Calculated properties

With DFT (PBEsol), we obtain for TaW2Mo (Immm) an aggregate shear-wave velocity V_S of 2.775 km s⁻¹ and a Debye temperature from elastic constants of 366.4 K.
Calculations on ZrNbTi2Ge2 (I4mm) with HSE06 hybrid DFT yield a V/N of 17.0 Å³ per atom.
With HSE06 hybrid DFT, we obtain for Ti4BN3 (R-3m) a density of electronic states g(E) within roughly 0.2 eV on either side of the Fermi level of 0.229 states/eV per atom.
With r2SCAN meta-GGA, we obtain for Zn2ZrY (P4/mmm) a basal-plane ρ_e-ph at 300 K of 49.45 μΩ-cm, a phonon-limited electrical resistivity ρ_c at 300 K of 91.65 μΩ-cm, an e-ph coupling constant of 0.419 and a conduction-electron mean free path at 300 K of 3.373 nm.